monoclinic MgZn3O4 in Pm (shear strain of +0.75% between the [001] and [100] directions) was studied in PBEsol, where its strain energy equals 0.081 meV atom⁻¹ and its shear stress τ equals 0.286 GPa. Within GFN1-xTB (tight binding), CoNi3Si8 in Pm-3m (-1.5% biaxial strain in the (111) plane, other dimensions held) is found to have a strain energy of 4.890 meV atom⁻¹ and an avg. in-plane stress (+ = tension) of -3.908 GPa. A sheet of SnTe (-0.75% uniaxial strain in its plane, at right angles to a shortest lattice vector) was studied in PBE, where its strain energy equals 0.337 meV atom⁻¹ and its uniaxial membrane stress (negative in compression) equals -0.239 N/m. Within RPBE, orthorhombic InAlAsBi in Pmm2 ((100)-plane biaxial strain: -3%) is found to have a strain energy of 16.25 meV atom⁻¹ and an avg. in-plane stress (+ = tension) of -2.643 GPa. Within PBE+D3, zinc-blende aluminum antimonide ((001)-plane biaxial strain: +3%, cell clamped out of plane) is found to have a strain energy of 18.67 meV atom⁻¹ and an avg. in-plane stress (+ = tension) of 3.160 GPa. Within r2SCAN, rhombohedral Al2PAs in R3m (+3% [0001] uniaxial strain, lateral dimensions fixed) is found to have a strain energy of 9.634 meV atom⁻¹ and an applied uniaxial stress (σ > 0 for tension) of 4.726 GPa. Within non-SCC DFTB (tight binding), high quartz (silica) (uniaxial strain ∥ [1-100]: +0.5%) is found to have a strain energy of 0.125 meV atom⁻¹ and an applied uniaxial stress (σ > 0 for tension) of 0.623 GPa. Within PET-OMat-S (machine-learned potential), orthorhombic MnFeNi2 in Pmmm ((100)-plane biaxial strain: +1%) is found to have a strain energy of 1.922 meV atom⁻¹ and an avg. in-plane stress (+ = tension) of 2.655 GPa. Within PET-MAD-S 1.6 (machine-learned potential), orthorhombic PdNiSi2 in Pmc21 (uniaxial strain ∥ [100]: -2.4%) is found to have a strain energy of 1.894 meV atom⁻¹ and an applied uniaxial stress (σ > 0 for tension) of -1.835 GPa. Within PBE, α-bismuth triborate in C2 (uniaxial strain ∥ [001]: -2.4%) (remark: doubtful: it relaxed to a cell whose proportions differ from the given one's by over 8%) is found to have a strain energy of 2.404 meV atom⁻¹ and an applied uniaxial stress (σ > 0 for tension) of -2.649 GPa. Within MACE-MPA-0 (machine-learned potential), In4PAsSb2 in Cm (+3% biaxial strain in the (001) plane, other dimensions held) is found to have a strain energy of 17.42 meV atom⁻¹ and an avg. in-plane stress (+ = tension) of 2.732 GPa. Within SevenNet-l3i5 (machine-learned potential), orthorhombic YSc2N3 in Immm (uniaxial strain ∥ [100]: +1%) is found to have a strain energy of 1.184 meV atom⁻¹ and an applied uniaxial stress (σ > 0 for tension) of 2.978 GPa.